Crystal, Space group, System, Functional, Remark, Result
Mn6SiGe2, P-62m, -, DFT (PBEsol), -, density of states within about 0.2 eV of the Fermi level 0.812 states/eV per atom; spin polarisation near the Fermi level -7.05 %; shear modulus (Hill average) 55.81 GPa; Young's modulus (Hill average) 144.1 GPa; elastic constant C11 236.9 GPa; elastic constant C12 94.82 GPa
EuNi3, R-3m, -, DFT (PBEsol), -, density of states within about 0.2 eV of the Fermi level 3.086 states/eV per atom; mean Fermi velocity 0.970 10⁵ m/s; spin polarisation near the Fermi level 73.91 %; shear modulus (Hill average) 41.88 GPa; Young's modulus (Hill average) 108.5 GPa; elastic constant C11 221.2 GPa
Au2Cu3, R-3m, -, AM05+SOC, -, density of states within about 0.2 eV of the Fermi level 0.316 states/eV per atom
Ti2MoAlN2, Imm2, at 16 GPa, DFT (LDA), -, density of states within about 0.2 eV of the Fermi level 0.595 states/eV per atom
BaAu3Ga2, P6/mmm, -, DFT (LDA), -, density of states within about 0.2 eV of the Fermi level 0.428 states/eV per atom
Sn3Ge2Pb, I-4m2, -, mBEEF, -, density of states within about 0.2 eV of the Fermi level 0.095 states/eV per atom
monoclinic tungsten diphosphide, -, sheared by +3.6% between the [100] and [010] axes, hybrid DFT (HSE06), -, density of states within about 0.2 eV of the Fermi level 0.184 states/eV per atom
Cr2Mn, Cmcm, +1.6% biaxial strain in the (010) plane, WC, -, density of states within about 0.2 eV of the Fermi level 1.257 states/eV per atom
PdNiGe, P4/nmm, -1.5% (110) biaxial strain, r²SCAN+rVV10, -, density of states within about 0.2 eV of the Fermi level 0.160 states/eV per atom
LaYRhPd, Amm2, on the lattice of LaYRhNi, AM05, -, density of states within about 0.2 eV of the Fermi level 0.593 states/eV per atom; mean Fermi velocity 4.712 10⁵ m/s
Cu2VTeS3, Cm, +0.75% (001) biaxial strain, DFT (LDA), -, density of states within about 0.2 eV of the Fermi level 0.545 states/eV per atom
V8Ir, I4/mmm, -, optB88-vdW, -, density of states within about 0.2 eV of the Fermi level 1.135 states/eV per atom
HfTaSi2C4, P3m1, -, DFT (r2SCAN), -, density of states within about 0.2 eV of the Fermi level 0.362 states/eV per atom
MoAu, Pmmn, -, HSE03, -, density of states within about 0.2 eV of the Fermi level 0.534 states/eV per atom; mean Fermi velocity 5.143 10⁵ m/s
Cu3MoAs2, P-4m2, -, MS-B86bl, -, density of states within about 0.2 eV of the Fermi level 0.307 states/eV per atom
Ga3Al2P4Bi, R3m, -, DFT (r2SCAN), -, density of states within about 0.2 eV of the Fermi level 0.087 states/eV per atom
MoPt3Zn2, P4/mmm, -, r²SCAN-L, -, density of states within about 0.2 eV of the Fermi level 0.480 states/eV per atom
ordered Cd0.5Zn0.5PbSb2, I-4, -, DFT (r2SCAN), -, density of states within about 0.2 eV of the Fermi level 0.087 states/eV per atom
ordered Sn0.25Ge0.75, P3m1, -1% uniaxial deformation along [11-20], DFT (PBEsol), -, "density of states within about 0.2 eV of the Fermi level 0.098 states/eV per atom; energy relative to the unstrained cell 0.766 meV/atom; uniaxial stress, positive in tension -0.924 GPa"
CaRh2, Fd-3m, -, OFR2, -, density of states within about 0.2 eV of the Fermi level 1.079 states/eV per atom
CdTi, P-6m2, at the lattice parameters of MgTi, hybrid DFT (HSE06), -, density of states within about 0.2 eV of the Fermi level 0.469 states/eV per atom
TiTaPtAl5, P4/mmm, -, DFT (PBEsol), -, density of states within about 0.2 eV of the Fermi level 0.740 states/eV per atom; shear modulus (Hill average) 69.78 GPa; Young's modulus (Hill average) 179.9 GPa; elastic constant C11 215.1 GPa; elastic constant C12 133.0 GPa; elastic constant C13 92.88 GPa
Mo3As, Pm-3n, at the lattice parameters of Nb3As, DFT (r2SCAN), doubtful, density of states within about 0.2 eV of the Fermi level 0.758 states/eV per atom
Pd2In3, P-3m1, -, TM, -, density of states within about 0.2 eV of the Fermi level 0.294 states/eV per atom